Calculated properties

compound; symmetry; method; remark; calculated band gap [eV]
intermetallic ZrFe3Zn9; #12; DFT-r2SCAN; -; 0.00
GdDyH2I4; P-6m2; r2SCAN+rVV10; 4f levels left out; 2.69
intermetallic SrMg; #12; DFT-r2SCAN; -; 0.00
Ag2SnSe2; C2/c; r2SCAN+rVV10; -; 0.00
MgMnInCl5 (magnesium manganese indium chloride); #15; DFT-HSE06; -; 4.27
Pt2Cm2O7; #227; DFT-HSE06; -; 2.50
RbBiVI6 (rubidium bismuth vanadium iodide); #149; DFT-HSE06; -; 3.03
MnF5 (manganese fluoride); #57; DFT-HSE06; -; 2.22
Cs2Cu(CO3)2; #12; DFT-HSE06; -; 3.73
LaSe3 (lanthanum selenide); #63; r2SCAN+rVV10; -; 0.00
intermetallic Mg7Ir2Au2; #2; DFT-r2SCAN; -; 0.00
CaFe2(PO4)2(OH); #55; DFT-HSE06; -; 1.11
Y12Ni6Sb (yttrium nickel antimonide); #204; DFT-r2SCAN; -; 0.00
ungemachite (K3Na8Fe(NO3)2(SO4)6·6H2O); -; DFT-HSE06; -; 3.77
Ca11ZnSb9; Iba2; DFT-HSE06; -; 0.00
Mg30ZnVO32 (magnesium zinc vanadium oxide); #123; r2SCAN+U; -; 2.42
Cs3CuBr5 (cesium copper bromide); #72; DFT-HSE06; -; 1.64
Sr2CaBN3; P4/mmm; GW (G₀W₀@r2SCAN); -; 2.02
ordered In2.5Ga0.5Sn; #55; DFT-HSE06; -; 0.00
Na8HfSb4; Fd-3m; DFT-HSE06; -; 1.93
Mg3MnN4; Pmn21; DFT-HSE06; -; 1.11
Li2CdCrCl6; P1; DFT-HSE06; -; 3.20
Ce4AmO9 (cerium americium oxide); #44; DFT-HSE06; -; 0.29
BeAl2B28; P1; DFT-r2SCAN; -; 0.85